First-principles data

[rev-vdW-DF2] CH₃C(C)CH on Ru(0001): net Bader charge on the adsorbate = -0.77 e, work function change on adsorption (one adsorbate per 1.02 nm²) = -0.53 eV, highest harmonic wavenumber of the adsorbate = 3023 cm-1
[r2SCAN+rVV10] EtI adsorbed on amorphous SiO2 with 2.1 OSiMe3 and 2.1 OH per nm², coverage 0.69 per nm², intact (remark: distant slab atoms move, so it may depend on the cell's size; one small patch, and a learned potential made the glass; the surface is metastable, as it has a lower form): net Bader charge on the adsorbate = 0.03 e, vacuum level shift on adsorption = 0.16 eV
[r2SCAN+rVV10] acetic acid adsorbed on Si(100)-(2×1), with one Cl on each dimer atom, coverage 0.85 per nm², intact: net Bader charge on the adsorbate = 0.00 e, vacuum level shift on adsorption = -0.53 eV
[rev-vdW-DF2] Mo(CH2CHCH)Cp(CO)2 adsorbed on Mo(110): net Bader charge on the adsorbate = -2.67 e, work function change on adsorption (one adsorbate per 1.75 nm²) = -0.70 eV, highest harmonic wavenumber of the adsorbate = 3162 cm-1